compound, case, functional, remark, result
β-Si3N4(0001) with surface densities of 6.0 nm⁻² for NH2 and 6.0 nm⁻² for NH, "band of the C-H stretch of CH2 bonded to C and N (the higher in wavenumber of 2 such; 2 modes per cell) at the reacting site after the step N-H* + Hf(NEtMe)4 → N-Hf(NEtMe)3* + HNEtMe, slab model with a cell area of 1.5 nm²", GGA-PBEsol, "not checked against measurements; the product may have lower forms; rough, from few k-points", "absolute IR intensity A per cell (E ∥ surface, both directions summed) 40 km/mol"
a-SiO2 terminated by OH at an areal density of 4.1 nm⁻², "band of the symmetric Si-Cl stretch of Cl bonded to Si (mixed with the skeletal bend at Si bonded to C, two Cl and O; one mode per cell) at the reacting site after the step O-H* + Si(nPr)Cl3 → O-Si(nPr)Cl2* + HCl, slab model with a cell area of 1.5 nm²", rev-vdW-DF2, "not checked against measurements; one small patch, and a learned potential made the glass; the product may have lower forms; less sure, as it couples to atoms that were held", "integrated IR absorption intensity per cell, polarised along the surface normal 3.0 km/mol"
otherwise H-covered Si(110), "band of the scissor of SiH2 bonded to two Si (one mode per cell) at the reacting site before the step Si2H5* → SiH* + SiH4(g) (at two bonded surface atoms (Si-Si2H5 and Si-H)), 1.3 nm² cell", rev-vdW-DF2, not checked against measurements, "integrated IR absorption intensity per cell, polarised along the surface normal 5.7 km/mol"
hydroxylated α-Al2O3(0001) surface with 15.3 bridging OH groups per nm², "band of the symmetric Si-C stretch of CH3 bonded to Si (mixed with the skeletal bend at Al bonded to six O; one mode per cell) at the reacting site after the step O-H* + SiMe3Cl → O-SiMe3* + HCl, slab model with a cell area of 1.4 nm²", r2SCAN+rVV10, "not checked against measurements; the product may have lower forms; less sure, as it couples to atoms that were held", "integrated IR absorption intensity per cell, polarised along the surface normal 28 km/mol"
hydroxylated m-HfO2(-111) (2.3 terminal OH and 2.3 μ-OH per nm²), "band of the antisymmetric Mo-C stretch of C bonded to Mo and O (mixed with the skeletal bend at Hf bonded to seven O; the higher in wavenumber of 2 such; 2 modes per cell) at the reacting site after the step Mo(CO)6 → Mo(CO)5* + CO, slab model with a cell area of 1.3 nm²", GGA-PBEsol, not checked against measurements; the product may have lower forms, "integrated IR absorption intensity per cell, polarised along the surface normal 3.3 km/mol"